Computed values

Q: What does transition-state theory on r2SCAN+rVV10 give for MoO2Cl2 adsorbed on a full inhibitor layer of 1,2,4-triazole (bound by triazole → C2H2N3* + ½ H2; 5.6 per nm²), less one molecule per cell, on bare TiN(100) (1.78 nm² cell) (remark: not checked against measurements; with estimated vibrations)?
A: The Arrhenius activation energy of molecular desorption at 400 °C is 1.93 eV, the lg(A/s⁻¹) for desorption of the undissociated molecule, T = 400 °C is 19.1, the log10 k_des (k_des in s⁻¹) for desorption of the intact molecule at 250 °C is 0.5, the log10 k_des (k_des in s⁻¹) for desorption of the intact molecule at 400 °C is 4.7 and the log10 k_des (k_des in s⁻¹) for desorption of the intact molecule at 550 °C is 7.3.

Task: estimate the transition-state theory on r2SCAN+rVV10 result for NH3 adsorbed on a full inhibitor layer of bis(dimethylamino)dimethylsilane (bound by SiMe2(NMe2)2 + H* → SiC4H12N* + C2H7N; 2.1 per nm²) on a-SiO2 with an OH site density of 4.1 sites/nm² (1.45 nm² cell) (remark: this method missed its lab check on layers' densities and losses; one patch of a glass that a learned potential made; the slab has a lower form).
Answer: Arrhenius activation energy of molecular desorption at 250 °C 0.30 eV, lg(A/s⁻¹) for desorption of the undissociated molecule, T = 250 °C 15.5, log10 k_des (k_des in s⁻¹) for desorption of the intact molecule at 150 °C 11.9, log10 k_des (k_des in s⁻¹) for desorption of the intact molecule at 250 °C 12.6 and log10 k_des (k_des in s⁻¹) for desorption of the intact molecule at 350 °C 13.0

Task: estimate the transition-state theory on rev-vdW-DF2//r2SCAN+rVV10 result for dichlorobis(cyclopentadienyl)hafnium adsorbed on a full inhibitor layer of (dimethylamino)trimethylsilane (bound by SiMe3(NMe2) + H* → SiC3H9* + C2H7N; 2.5 per nm²), less one molecule per cell, on a-HfO2 with an OH site density of 6.7 sites/nm² (1.19 nm² cell) (remark: not checked against measurements; one patch of a glass that a learned potential made; with estimated vibrations).
Answer: Arrhenius activation energy of molecular desorption at 250 °C 0.83 eV, log10 k_des (k_des in s⁻¹) for desorption of the intact molecule at 150 °C 7.7, log10 k_des (k_des in s⁻¹) for desorption of the intact molecule at 250 °C 9.6 and log10 k_des (k_des in s⁻¹) for desorption of the intact molecule at 350 °C 10.9

Q: What does transition-state theory on HSE06-D3(BJ)//r2SCAN+rVV10 give for H2 adsorbed on amorphous Si3N4 with 4.3 NH2 and 4.3 NH per nm², carrying the product of N-H* + Ru(EtCp)2 → N-Ru(EtCp)* + EtCpH (1.16 nm² cell) (remark: not checked against measurements; one patch of a glass that a learned potential made; the precursor's own reaction is doubtful; the slab has a lower form)?
A: The Arrhenius activation energy of molecular desorption at 250 °C is 0.05 eV, the log10 k_des (k_des in s⁻¹) for desorption of the intact molecule at 150 °C is 12.3, the log10 k_des (k_des in s⁻¹) for desorption of the intact molecule at 250 °C is 12.4, the log10 k_des (k_des in s⁻¹) for desorption of the intact molecule at 350 °C is 12.5 and the log10 k_des (k_des in s⁻¹) for desorption of the intact molecule at 450 °C is 12.5.

Q: What does transition-state theory on optB88-vdW//r2SCAN+rVV10 give for (tert-butylimido)tris(dimethylamido)tantalum adsorbed on a full inhibitor layer of (dimethylamino)trimethylsilane (bound by SiMe3(NMe2) → SiC5H14N* + ½ H2; 1.9 per nm²), less one molecule per cell, on bare Ru(0001) (1.57 nm² cell) (remark: not checked against measurements; with estimated vibrations)?
A: The Arrhenius activation energy of molecular desorption at 250 °C is 2.02 eV, the log10 k_des (k_des in s⁻¹) for desorption of the intact molecule at 150 °C is -0.5, the log10 k_des (k_des in s⁻¹) for desorption of the intact molecule at 250 °C is 4.2 and the log10 k_des (k_des in s⁻¹) for desorption of the intact molecule at 350 °C is 7.3.

Q: What does transition-state theory on rev-vdW-DF2//r2SCAN+rVV10 give for WOCl4 adsorbed on bare W(110) slab (1.13 nm² cell) (remark: this method missed its lab check on desorption; the adsorbed molecule has a nearly broken bond)?
A: The Arrhenius activation energy of molecular desorption at 250 °C is 4.60 eV, the log10 k_des (k_des in s⁻¹) for desorption of the intact molecule at 150 °C is -36.6, the log10 k_des (k_des in s⁻¹) for desorption of the intact molecule at 250 °C is -26.1, the log10 k_des (k_des in s⁻¹) for desorption of the intact molecule at 350 °C is -19.0 and the log10 k_des (k_des in s⁻¹) for desorption of the intact molecule at 450 °C is -13.9.

Q: What does transition-state theory on r2SCAN+rVV10 give for bis(ethylcyclopentadienyl)ruthenium adsorbed on a full inhibitor layer of acetic acid (bound by AcOH + OH* → C2H3O2* + H2O; 4.1 per nm²) on a-TiO2 with an OH site density of 4.1 sites/nm² (1.46 nm² cell) (remark: not checked against measurements; one patch of a glass that a learned potential made; with estimated vibrations)?
A: The Arrhenius activation energy of molecular desorption at 250 °C is 0.87 eV, the lg(A/s⁻¹) for desorption of the undissociated molecule, T = 250 °C is 18.2, the log10 k_des (k_des in s⁻¹) for desorption of the intact molecule at 150 °C is 7.9, the log10 k_des (k_des in s⁻¹) for desorption of the intact molecule at 250 °C is 9.9 and the log10 k_des (k_des in s⁻¹) for desorption of the intact molecule at 350 °C is 11.2.

Task: estimate the transition-state theory on optB88-vdW//r2SCAN+rVV10 result for H2O adsorbed on a full inhibitor layer of bis(dimethylamino)dimethylsilane (bound by SiMe2(NMe2)2 + H* → SiC4H12N* + C2H7N; 3.1 per nm²) on a-Ta2O5 with an OH site density of 4.7 sites/nm² (1.27 nm² cell) (remark: r2SCAN+rVV10 missed its lab check on layers' densities and losses; one patch of a glass that a learned potential made; the slab has a lower form).
Answer: Arrhenius activation energy of molecular desorption at 250 °C 0.53 eV, log10 k_des (k_des in s⁻¹) for desorption of the intact molecule at 150 °C 9.8, log10 k_des (k_des in s⁻¹) for desorption of the intact molecule at 250 °C 11.1, log10 k_des (k_des in s⁻¹) for desorption of the intact molecule at 350 °C 11.9 and log10 k_des (k_des in s⁻¹) for desorption of the intact molecule at 450 °C 12.4

Task: estimate the transition-state theory on rev-vdW-DF2//r2SCAN+rVV10 result for butanethiol adsorbed on hydroxylated rutile SnO2(110), with 4.7 terminal OH and 4.7 bridging OH per nm² (1.29 nm² cell) (remark: not checked against measurements; sensitive to the slab's thickness).
Answer: Arrhenius activation energy of molecular desorption at 250 °C 0.49 eV, log10 k_des (k_des in s⁻¹) for desorption of the intact molecule at 150 °C 11.3 and log10 k_des (k_des in s⁻¹) for desorption of the intact molecule at 250 °C 12.4

Q: What does transition-state theory on optB88-vdW//r2SCAN+rVV10 give for MoOCl4 adsorbed on a full inhibitor layer of acetylacetone (enol) (bound by Hacac → C5H7O2* + ½ H2; 3.3 per nm²) on bare Mo(110) (1.54 nm² cell) (remark: not checked against measurements; each molecule is taken to wait as the bound ion; the adsorbed precursor is ionized, so this holds only at about one per cell; with estimated vibrations)?
A: The Arrhenius activation energy of molecular desorption at 400 °C is 1.79 eV, the log10 k_des (k_des in s⁻¹) for desorption of the intact molecule at 250 °C is -0.7, the log10 k_des (k_des in s⁻¹) for desorption of the intact molecule at 400 °C is 3.2 and the log10 k_des (k_des in s⁻¹) for desorption of the intact molecule at 550 °C is 5.6.

Q: What does transition-state theory on HSE06-D3(BJ)//r2SCAN+rVV10 give for MoCl5 adsorbed on a full inhibitor layer of acetylacetone (enol) (bound by Hacac + OH* → C5H7O2* + H2O; 2.8 per nm²), less one molecule per cell, on wz-CoO(0001) with 5.7 bridging OH nm⁻², as a model of the native oxide on cobalt (1.40 nm² cell) (remark: not checked against measurements; a surface atom is drawn up, over an unknown barrier; its electronic state is in doubt; with estimated vibrations)?
A: The Arrhenius activation energy of molecular desorption at 400 °C is 4.91 eV, the log10 k_des (k_des in s⁻¹) for desorption of the intact molecule at 250 °C is -29.6, the log10 k_des (k_des in s⁻¹) for desorption of the intact molecule at 400 °C is -19.1 and the log10 k_des (k_des in s⁻¹) for desorption of the intact molecule at 550 °C is -12.4.

Q: What does transition-state theory on HSE06-D3(BJ)//r2SCAN+rVV10 give for 1-hexyne adsorbed on a-Al2O3 with an OH site density of 7.2 sites/nm² (1.11 nm² cell) (remark: not checked against measurements; includes a surface proton's move; one patch of a glass that a learned potential made; the slab has a lower form)?
A: The Arrhenius activation energy of molecular desorption at 250 °C is 0.85 eV, the log10 k_des (k_des in s⁻¹) for desorption of the intact molecule at 150 °C is 7.0, the log10 k_des (k_des in s⁻¹) for desorption of the intact molecule at 250 °C is 8.9, the log10 k_des (k_des in s⁻¹) for desorption of the intact molecule at 350 °C is 10.2 and the log10 k_des (k_des in s⁻¹) for desorption of the intact molecule at 450 °C is 11.1.

Q: What does transition-state theory on optB88-vdW//r2SCAN+rVV10 give for bis(ethylcyclopentadienyl)ruthenium adsorbed on a full inhibitor layer of CF3COOH (bound by CF3COOH → C2O2F3* + ½ H2; 6.1 per nm²) on bare Cu(111) slab (1.48 nm² cell) (remark: not checked against measurements; the adsorbed precursor is ionized, so this holds only at about one per cell; with estimated vibrations)?
A: The Arrhenius activation energy of molecular desorption at 250 °C is 1.11 eV, the log10 k_des (k_des in s⁻¹) for desorption of the intact molecule at 150 °C is 5.0, the log10 k_des (k_des in s⁻¹) for desorption of the intact molecule at 250 °C is 7.5 and the log10 k_des (k_des in s⁻¹) for desorption of the intact molecule at 350 °C is 9.2.

Task: estimate the transition-state theory on optB88-vdW//r2SCAN+rVV10 result for tetrakis(dimethylamido)hafnium adsorbed on disordered RuO2 layer on Ru(0001), with 3.8 OH per nm² (a model of ruthenium's native oxide) (1.57 nm² cell) (remark: not checked against measurements; a structure isn't fully relaxed; includes a change of the surface's moments; includes a rearrangement of the surface; its electronic state is in doubt; one patch of a glass that a learned potential made).
Answer: Arrhenius activation energy of molecular desorption at 250 °C 3.22 eV, log10 k_des (k_des in s⁻¹) for desorption of the intact molecule at 150 °C -15.7, log10 k_des (k_des in s⁻¹) for desorption of the intact molecule at 250 °C -8.4, log10 k_des (k_des in s⁻¹) for desorption of the intact molecule at 350 °C -3.4 and log10 k_des (k_des in s⁻¹) for desorption of the intact molecule at 450 °C 0.2